DFT results

| Crystal | Symmetry | Functional | ΔE_mix vs. Pmm2 MgCdSSe and Pmm2 MgCdSTe [meV per atom] |
|---|---|---|---|
| ordered Mg0.5Cd0.5S0.5Te0.25Se0.25 | Cmm2, No. 35 | PET-OMAD-S (machine-learned potential) | 5.629 |